We ran rigid-ion Morse (force field) on SnZnO3 (C2/m, No. 12) (+1.5% uniaxial strain along [001]) and found that its volume is 12.2 A^3/atom.